Simulation summary

At the r2SCAN meta-GGA level, tetragonal CaPtPb (P4/nmm) shows a density of 9.59 g/cm³, an energy above competing phases of 239 meV/atom, a cohesive energy of 4.09 eV/atom and a states at Fermi level of 0.54 per eV per atom.

According to DFT (PBE), NiAs-type MgTe (P63/mmc) has a density of 4.73 g/cm³, an energy above competing phases of 48 meV/atom and a cohesive energy of 2.79 eV/atom. Measurements on MgTe (phase not stated) find a cohesive energy of 132 kcal/mol, or 2.86 eV per atom (four-coordinate structure). Measurements on MgTe (wurtzite, P63mc) find a density of 3.85 g/cm³.

At the r2SCAN meta-GGA level, orthorhombic Cu3O4 (Imma) shows a density of 6.11 g/cm³, an energy above competing phases of 50 meV/atom, a cohesive energy of 3.91 eV/atom and a states at Fermi level of 0.18 per eV per atom.

According to r2SCAN meta-GGA, orthorhombic Li3Ag2 (Immm) (ISPIN = 1) has a density of 4.88 g/cm³, a cohesive energy of 2.24 eV/atom and a states at Fermi level of 0.308 per eV per atom.